first transition state in the aqueous oxidation of the Si-Si bond of Si(OH)3-Si(GeH3)3 (a cluster model of SiGe) by peracetic acid, 3 further explicit waters, etchant at 1 mol/L, multistep oxidation; at this point: Si-O forms and H transfer
functional: ωB97M-V/SMD//B3LYP-D4
WBI of the Si–Si bond to the leaving group: 0.85
net atomic charge of the silicon centre from intrinsic atomic orbitals: 1.56 e
charge of the departing Si atom in the intrinsic atomic orbital basis: -0.14 e
bond order (Wiberg) of the nascent Si–O bond: 0.24

first transition state in the aqueous oxidation of the Si-Si bond of SiF3-Si(GeH3)3 (a cluster model of SiGe) by H2O2, 3 further explicit waters, etchant at 1 mol/L, multistep oxidation; at this point: Si-O forms and H transfer
functional: ωB97M-V/SMD//B3LYP-D4
WBI of the Si–Si bond to the leaving group: 0.88
net atomic charge of the silicon centre from intrinsic atomic orbitals: 1.67 e
charge of the departing Si atom in the intrinsic atomic orbital basis: -0.13 e
bond order (Wiberg) of the nascent Si–O bond: 0.41

second transition state in the aqueous oxidation of the Si-Si bond of Si(OH)3-SiF3 (a cluster model of silicon) by peracetic acid, 3 further explicit waters, etchant at 1 mol/L, multistep oxidation; at this point: Si-O forms, Si-Si breaks, O-O breaks and H transfer
functional: ωB97M-V/SMD//B3LYP-D4
WBI of the Si–Si bond to the leaving group: 0.62
net atomic charge of the silicon centre from intrinsic atomic orbitals: 1.49 e
charge of the departing Si atom in the intrinsic atomic orbital basis: 1.66 e
bond order (Wiberg) of the nascent Si–O bond: 0.18

first intermediate in the aqueous cleavage of the Si-Si bond of Si(OH)3-Si(SiH3)(GeH3)2 (a cluster model of SiGe) by OH⁻, 3 further explicit waters, etchant at 1 mol/L, associative path; at this point: adduct
functional: ωB97M-V/SMD//B3LYP-D4
WBI of the Si–Si bond to the leaving group: 0.79
net atomic charge of the silicon centre from intrinsic atomic orbitals: 1.59 e
charge of the departing Si atom in the intrinsic atomic orbital basis: -0.21 e